When W-doped InGaZnO4 (R3m, 25% of Ga sites substituted, 3.1×10²¹ cm⁻³) (crystal with Ga and Zn in separate layers, periodic array of neutral dopants, at the undoped r2SCAN lattice, site symmetry m, no spin-orbit coupling) is calculated with LAK on r²SCAN geometries (remark: not checked against measurements; another form is close in energy, and other methods may prefer it; its carriers are neither clearly free nor bound), the mean energy of the second-lowest majority-spin W d level in the conduction band (above the valence band edge) is 3.08 eV, the bottom of the second-lowest majority-spin W d level in the conduction band (above the valence band edge) is 2.93 eV, the top of the second-lowest majority-spin W d level in the conduction band (above the valence band edge) is 3.15 eV, the filling of the second-lowest majority-spin W d level in the conduction band is 87 % and the share on W of the second-lowest majority-spin W d level in the conduction band is 71 %.